First-principles data

## pseudomorphic Si0.5Ge0.5/Si(001), Ge atom (bonded to 1 Si at 2.41 Å and 2 Ge at 2.46 to 2.53 Å; 2.0 Å from the defect's centre; 2.0 Å into the Si0.5Ge0.5 from the interface) at a Si vacancy (charge -1; spin moment 1 μB; 0.7 Å into the Si0.5Ge0.5 from the interface) in a stack
PBEsol ΔSCF on HSE06 geometries results
remark: atoms' shifts narrowly missed their lab check; one small model of the interface; the mean of any spin-split line
core-level Ge 2p binding-energy shift (relative to the same atom without the defect): -0.71 eV